Calculated properties

Formula, Symmetry, Functional, Remark, Calculated band gap [eV]
L-antimony(III) oxyfluoride, -, r2SCAN+rVV10, -, 3.74
Ir2 Li3, No. 166, DFT (PBEsol), -, 0.00
O7 Se3 Zn2, No. 1, HSE06 hybrid DFT, -, 3.37
In1 O3 Rb2 Sb1, No. 160, HSE06 hybrid DFT, -, 1.86
Ag1 Bi2 Cl1 S3, No. 11, r2SCAN+rVV10, -, 0.96
Al1 Li1 Nb1 Rh1, No. 216, HSE06 hybrid DFT, -, 0.63
SbPoI, P3m1, HSE06+D3, -, 0.39
Ca1 Hf2 S4, No. 12, r2SCAN meta-GGA, -, 0.00
BiRhTe, P213, r2SCAN meta-GGA, -, 0.25
K2Na2ZnP2, R-3m, HSE06 hybrid DFT, -, 1.60
Cl3 Cs1 Li2, No. 60, HSE06 hybrid DFT, -, 6.89
RbIBr2, Pnma, DD-r2SCANH with spin-orbit coupling, -, 3.79
GeSiSbP3, Pnma, r2SCANh, -, 2.03
Tm4IrHg2Cd, P4/mmm, r2SCAN meta-GGA, 4f levels left out, 0.00
F1 O3 Sb1 Te1, No. 4, G0W0 with spin-orbit coupling, -, 5.10
Bi2 Mg1 Te4, No. 166, r2SCAN+rVV10, -, 1.03
Ag1 Te1 Tl1, No. 216, HSE06 hybrid DFT, -, 0.86
Br1 La1 N2 Th1, No. 156, r2SCAN meta-GGA, -, 1.80
Zr6RuPb2, P-62m, r2SCAN meta-GGA, -, 0.00
Mg2AlSbTe2, Imm2, HSE06 hybrid DFT, -, 2.71
Zr3Ru3SiP2, P-62m, DFT (PBEsol), -, 0.00
Na2 O6 Si1, No. 150, r2SCAN meta-GGA, -, 2.66
Ba1 Ge3 Mg4, No. 123, r2SCAN meta-GGA, -, 0.00
α-gallium germanium telluride, -, HSE06 with spin-orbit coupling, -, 0.81